Task: estimate the r2SCAN result for the recoil ejection of SiO2 from the surface of H-terminated Si₀.₅Ge₀.₅(100)-(2×1), one H per dimer atom, with added O at 1.6 nm⁻² (kick along the outward normal to the group SiO2 as a whole with ligands that it shared with its neighbours, which has 1 Si-Si, 1 Si-Ge and 2 O-Si bonds to the surface and whose Si lies 2.70 Å below the highest atom, 1.22 nm² cell at 0 K) (remark: Bader's method divides the host's own bonds unreliably).
Answer: pre-kick Bader charge of the kicked Si 1.84 e, avg. Bader charge (bonded Ge neighbors, pre-kick) -0.07 e and avg. Bader charge (bonded Si neighbors, pre-kick) 0.97 e